interstitial H near the a-Al2O3/a-In3GaZn2O8 interface, site in a-Al2O3 at 0.5 Å from interface no. 2, bound to 1 O in the +1 state and to 1 In plus 1 Zn in the -1 state by DFT-r2SCAN (remark: one site in one model; a metastable level in HSE06; the same calculation in HSE06 missed its lab check) => ε(0/-1) − E_VBM, a-In3GaZn2O8 0.43 eV
polar orthorhombic (Pca21) ZrO2 with La on 6.25% of the cation sites and W on 3.12% of the cation sites, stress-free, one quasi-random Zr29La2WO64 cell, single domain, axis 1 the long one and 3 along the polarization as counted from fluorite by r2SCAN+rVV10 (remark: not checked against measurements) => piezoelectric stress coefficient e33 -1.99 C/m², piezoelectric stress coefficient e31 -2.24 C/m², piezoelectric stress coefficient e32 -1.99 C/m², piezoelectric stress coefficient e15 -0.30 C/m², piezoelectric stress coefficient e24 0.71 C/m²
zinc blende Al0.67Sc0.33N with Hf on 18.8% of the cation sites and compensating vacancies on 6.25% of the cation sites, stress-free, one quasi-random Al20Sc16Hf9N48 cell by r2SCAN+rVV10 (remark: not checked against measurements) => relative energy with respect to the wurtzite phase 208.1 meV per formula unit
model native oxide of Cu: Cu2O(100), bridging OH coverage 5.6 per nm², reaction MoO2Br2 → MoO2Br* + Br* (with one of the surface's OH pulled off it and onto the Mo), in-plane cell area 1.43 nm² by rev-vdW-DF2//r2SCAN+rVV10 (remark: r2SCAN+rVV10 missed its lab check on barriers; an electron probably moves on adsorption; its electronic state is in doubt) => ΔE‡ (from the adsorbed state) 0.34 eV
amorphous InGaZnO4, O atom (neighbours Ga at 1.98 Å (which has 4 O), In at 2.13 Å (5 O), Zn at 2.16 Å (5 O), In at 2.20 Å (5 O); 2.27 Å from the defect) at an O vacancy (charge +2; the missing O was bonded to 1 In, 2 Ga and 1 Zn; nearest metals Ga at 2.3 Å, In at 2.4 Å, Ga at 2.5 Å, Ga at 2.8 Å and Zn at 2.9 Å) by DFT-r2SCAN (remark: such values missed their lab check; a learned potential made the glass) => ¹⁷O quadrupole coupling constant (C_Q) 3.24 MHz, quadrupolar asymmetry 0.06
bare W(110), C atom (in C5H5Ru; bonded to H, 2 C and Ru; one of 5 alike) of the adsorbed product of the step RuCp2 → Ru(C5H5)* + C5H5*, coverage 0.88 per nm² by PBEsol ΔSCF on r2SCAN+rVV10 geometries (remark: its lab check passed, but had no case like this; the product may have lower forms) => C 1s XPS peak position on a Fermi-referenced binding-energy scale calibrated with one measured line 284.41 eV
tetragonal GeSi3 in P-4m2, No. 115, Ta-for-Ge substitution, chemically ordered alloy by r2SCAN with HSE06 band edges (remark: this method missed its lab check) => highest stable charge state 1 e, q_min (lowest stable charge state) -1 e
amorphous HfO2 with 6.7 OH per 100 Å² of surface, reaction Ru(tmm)(CO)3 → Ru(tmm)(CO)2* + CO (Ru(tmm)(CO)3 = tricarbonyl(trimethylenemethane)ruthenium) at a full inhibitor layer of (dimethylamino)trimethylsilane (bound by SiMe3(NMe2) + H* → SiC3H9* + C2H7N; 2.5 per nm²), less one molecule per cell,, 1.19 nm² periodic slab, gas held at 10 Pa by transition-state theory on ωB97M-V//r2SCAN+rVV10 (remark: not checked against measurements; an unconfirmed saddle; one patch of a glass that a learned potential made; the top may be a constrained point on the way into the layer; with estimated vibrations) => activation energy of the reaction from the adsorbed state, from the local Arrhenius slope at 250 °C 1.73 eV, log10 of the first-order rate constant for reaction of the adsorbed species, in s⁻¹, at 250 °C -3.5, log10 of the backward rate constant (s⁻¹) at 250 °C 4.6, log10 of the reaction probability at 250 °C -14.3
a shorted capacitor of polar (Pca21) Hf0.5Zr0.5O2 (001) between Mo(110) electrodes, 8 cation planes thick, ordered alloy, bcc Mo strained to fit the film, abrupt single-domain model, polarization counted from cubic fluorite, with Al in place of all the outermost cations and 1/2 O removed for each outermost cation at its top interface, polarized away from the top interface, at the interface that the polarization points away from by r2SCAN+rVV10 (remark: not checked against measurements; the film reconstructed here) => d_int (last cation plane of the film to first plane of the electrode) 2.82 angstrom, buckling of the first electrode layer 0.16 angstrom, electrode Bader charge (half nearest the interface) 2.24 e/nm², average Bader charge per O atom in the film's outermost O layer -1.30 e, largest outward offset of the film's O from its terminal cation layer 1.57 angstrom
otherwise unpassivated Si(001)-(2×1), reaction H* + H* → H2(g) (recombinative desorption) at neighbouring atoms of two dimers in one row (Si-H and Sn-H), in-plane supercell area 2.36 nm² by r2SCAN+rVV10 => ΔZPE‡ -0.10 eV
3C-silicon carbide in F-43m, No. 216, Hf-for-C substitution by DFT-r2SCAN => d_min(Hf–C), q = +1 2.27 angstrom, Hf off-site displacement, q = +1 1.15 angstrom, d_min(Hf–Si), q = 0 2.32 angstrom, Hf off-site displacement, q = 0 1.03 angstrom
orthorhombic Ni2Si (dinickel silicide) in Pnma, No. 62, Si vacancy by RPBE (remark: the same calculation in r2SCAN missed its lab check on diffusion in compounds) => b-axis migration barrier 1.85 eV, total diffusion barrier along the b axis including defect formation, at stoichiometry and 300 °C 2.70 eV
gaseous TiCp(NMe2)⁻, quartet, anion of: (cyclopentadienyl)(dimethylamido)titanium by PBE0-D3(BJ)//ωB97X-D3(BJ) (remark: the doublet is spin-contaminated, so the true gap may differ much; a ground state's spin is unsure; more diffuse functions might bind the anion more) => electronic spin-state splitting E_doublet − E_quartet 0.14 eV
P-4m2 Si3Ge with 2.5×10²⁰ Bi atoms/cm³ occupying 2.08% of the Ge positions, ordered alloy phase, periodic dopants in the neutral charge state, undoped r2SCAN lattice vectors, spin-orbit effects omitted by DFT-r2SCAN (remark: not checked against measurements) => ΔEV on doping (host-core aligned) -0.009 eV, spectral weight retained by the valence band edge 100 %, percentage contribution of bismuth to the valence band maximum (VBM) 0.8 %, CBM shift upon doping, with host-core alignment -0.088 eV, conduction-band-edge spectral weight after doping 93 %, Bi character of the CBM 4.7 %
a-SiO2 functionalized with OH at 4.1 groups/nm², Al atom (bonded to 3 Cl, and to O of the surface) of intact adsorbed AlCl3, adsorbed at a surface density of 0.69 × 10¹⁴ per cm² by r2SCAN ΔSCF on r2SCAN+rVV10 geometries (remark: not checked against measurements; one small patch, and a learned potential made the glass; the surface is metastable, as it has a lower form) => ΔEB(Al 2p3/2) relative to Al bound to 3 Cl in AlCl3(g) -1.51 eV, ΔBE_initial(Al 2p3/2) vs. Al bonded to 3 Cl in AlCl3(g) -0.82 eV, core-hole screening part of the Al 2p3/2 CLS relative to Al coordinated to 3 Cl in an isolated AlCl3 molecule -0.69 eV
oxygen vacancy in amorphous indium–gallium–zinc oxide (In:Ga:Zn atomic ratio 3:2:1), S6 (174-atom structural model) by DD-PBE0 + transition-state theory with r2SCAN prefactors (remark: a learned potential made the glass; not checked against measurements) => log₁₀(D / cm² s⁻¹) in charge state +2 at 100 °C -19.9, log₁₀(D / cm² s⁻¹) in charge state +2 at 200 °C -15.5, log₁₀(D / cm² s⁻¹) in charge state +2 at 300 °C -12.7, log₁₀(D / cm² s⁻¹) in charge state +2 at 400 °C -10.6
aqueous Si-N bond scission in Si(NH2)2F-NHSiH3 (a cluster representing silicon nitride) by HF in the presence of H3O⁺, 1 M pre-complexed etchant, +3 explicit H2O, associative route by ωB97M-V/SMD//B3LYP-D4 (remark: this method missed its lab check) => relative Gibbs energy of the pre-reactive complex (25 °C, separated reactants as zero) -12.2 kJ mol⁻¹, ΔG_TS1 vs. isolated reactants (Si–F bond making plus 3 H transfers, T = 25 °C) -6.3 kJ mol⁻¹, G_rel of the 1st intermediate (adduct, T = 25 °C, referenced to separated reactants) -97.4 kJ mol⁻¹, Gibbs free energy of TS2 (Si–O bond formation) relative to the separated reactants at 25 °C -86.3 kJ mol⁻¹, free energy of intermediate 2 (an adduct) with respect to the isolated reactants at 25 °C -115.0 kJ mol⁻¹, Gibbs energy ΔG at 25 °C of the third intermediate (an adduct) referenced to infinitely separated reactants -96.6 kJ mol⁻¹
reaction Ru(EtCp)(dmpd)(g) + 28 O3(g) → Ru(s) + 14 CO2(g) + 10 H2(g) + 28 O2(g), dmpd: 2,4-dimethylpentadienyl by rev-vdW-DF2 (remark: this method missed its lab check, putting depositions too far uphill) => reaction energy (electronic) -91.03 eV, reaction free energy at 200 °C with each gas at 1 bar -107.21 eV, reaction free energy at 300 °C with each gas at 1 bar -110.32 eV, reaction free energy at 400 °C with each gas at 1 bar -113.38 eV
amorphous oxide of In and Ga in the atomic ratio 1:1, Ga atom (bonded to 4 O at 1.82 to 1.86 Å), pristine, quenched model 3 by r2SCAN with semicore states (remark: such values missed their lab check; a learned potential made the glass) => ⁷¹Ga quadrupolar coupling constant C_Q 14.8 MHz
cyclo[C(CHCH3)CHCHCHCHCH]* + O* → cyclo[C(CHCH2)CHCHCHCHCH]* + OH* on Mo(321) by optB88-vdW//rev-vdW-DF2 (remark: not checked against measurements) => reaction energy with each species adsorbed separately 0.35 eV
WSi2 in I4/mmm, Pd on W's site at the stacking fault on (110), with a shift of 1/4[1-11] by DFT-r2SCAN (remark: not checked against measurements) => ΔE_seg (site adjacent to the fault plane, nearest position, negative = segregation favored) 0.478 eV, minimum segregation energy among sites near the fault, negative if attractive -0.293 eV
HfO2 with the monoclinic P21/c structure, Ba acceptors on 3.12% of the cation sublattice, O-site vacancies (1.56%) providing charge compensation, coherent with the (111) plane of the polar phase at +1% biaxial strain, in its own most stable orientation, one SQS supercell (Hf31BaO63) by r2SCAN+rVV10 => Bader charge of Ba (average) 1.52 e, Bader charge of Hf (average) 2.71 e, Bader charge of O (average) -1.36 e
unsupported 6-cation-layer (001) slab cleaved from ferroelectric o-Hf0.5Zr0.5O2 (Pca21), c-axis polarization, alternating hafnium and zirconium planes, uptake of 1 H2O per face, negative face gaining 1 H⁺ from the positive face, both per 26 Å² cell by r2SCAN+rVV10 (remark: not checked against measurements) => average metal–oxygen bond distance for O bonded to 3 cations at the negatively poled surface 2.11 angstrom, average partial charge (Bader) of O with cation coordination number 3 at the negative polar surface -1.32 e, average cation–OH bond length for 1-fold coordinated OH on the negative polar surface 2.05 angstrom, average Bader charge qB of OH attached to 1 cation on the negatively polarised face -0.69 e, d_avg(OH–cation) for 2-fold coordination at the negative polar surface 2.18 angstrom, mean atoms-in-molecules (AIM) charge of OH shared by 2 cations on the negatively poled face -0.68 e
Ti solute at the Σ9(221)[1-10] STGB in fcc Rh, Γ = 1/0.87 atoms/nm² by DFT-PBEsol (remark: the same calculation in r2SCAN missed its lab check) => impurity segregation energy from substitutional solution in bulk rhodium, energetically most favourable site (negative if bound) -0.18 eV
organosilicate glass (SiCOH) with CH2 as a quarter of its bridges (modelled as Si32C16O48H32), reaction Si-C + H2 → Si-H + H-C of one molecule with one Si-C bond, at one 1.87 Å bond picked as typical, with the attacked Si bonded to 1 O and 3 C, and the leaving C to 2 H and 2 Si at angles of 109°, 110° and 116° to the bond by PBE0-D3(BJ) on r2SCAN+rVV10 geometries (remark: not checked against measurements; the glass is a bond-switching model) => initial-state energy (molecule next to the bond) referenced to the free gas and the bare glass -0.11 eV
native oxide of tungsten, modeled as amorphous WO3 with 4.1 OH per nm², reaction O-H* + Ru(tmm)(CO)3 → O-Ru(CO)3(tmm·H)* (Ru(tmm)(CO)3 = tricarbonyl(trimethylenemethane)ruthenium) at a full inhibitor layer of (dimethylamino)trimethylsilane (bound by SiMe3(NMe2) + H* → SiC3H9* + C2H7N; 2.7 per nm²), in-plane cell area 1.46 nm² by rev-vdW-DF2//r2SCAN+rVV10 (remark: not checked against measurements; one patch of a glass that a learned potential made) => E(adsorbed products) − E(separated reactants) 2.48 eV
*BH2 → *BH + *H over Ni(111) by r2SCAN+rVV10//rev-vdW-DF2 (remark: the same calculation in rev-vdW-DF2 missed its lab check) => transition-state energy relative to the adsorbed reactant 0.18 eV
Si(001)-(2×1) surface terminated with hydrogen except at the reaction site, band of the symmetric Ge-H stretch of GeH3 bonded to Ge (2 modes per cell) at the reacting site after the step Ge2H6(g) → GeH3* + GeH3* (at neighbouring atoms of two dimers in one row (bare Ge and bare Ge)), 2.4 nm² per periodic cell by rev-vdW-DF2 (remark: not checked against measurements; the product may have lower forms) => IR intensity per cell with the field normal to the surface 52 km/mol
a-InGaZnO (In:Ga:Zn = 2:1:2), random atom, in the absence of defects by LAK ΔSCF on r2SCAN geometries (remark: not checked against measurements; a learned potential made the glass) => Zn 2p binding energy minus its mean over Zn atoms in the defect-free film, lowest of 8 sites -0.24 eV, Zn 2p core-level shift (CLS) from the mean Zn 2p BE of the defect-free film, maximum across 8 sites 0.46 eV, 1σ spread of the Zn 2p core-level binding-energy shift over 8 sites 0.23 eV, mean Zn 2p core-level binding-energy shift over the 5 sites bonded to 4 O (relative to the Zn mean in the defect-free film) 0.00 eV, mean Zn 2p core-level binding-energy shift over the 3 sites bonded to 5 O (relative to the Zn mean in the defect-free film) 0.05 eV
elementary step SiBr2Cl2* + * → SiBr2Cl* + Cl* on Mo5Si3(110) with Si termination by rev-vdW-DF2 (remark: this method missed its lab check) => transition-state energy relative to the adsorbed reactant 0.46 eV, ETS − E(gas-phase reactant) 0.00 eV
cubic CoSi (cobalt monosilicide) in P213, No. 198, interstitial O atom by DFT-r2SCAN (remark: not checked against measurements; it's magnetic in only some functionals) => formation energy above that of the most favorable O site, at the Co-rich extreme where the formation energy of a native defect falls to zero 0.77 eV, formation energy above that of the most favorable O site, at the Si-rich extreme where the formation energy of a native defect falls to zero 1.64 eV, defect formation energy relative to the lowest-energy O site, with chemical potentials halfway between their extremes 0.80 eV
monoclinic (P21/c) Hf0.5Zr0.5O2 with Sr on 9.38% of the cation sites and compensating vacancies on 4.69% of the O sites, stress-free, one quasi-random Zr15Hf14Sr3O61 cell by HSE06 on r2SCAN+rVV10 geometries (remark: not checked against measurements) => energy above the polar orthorhombic phase (Pca2_1) -35.3 meV per formula unit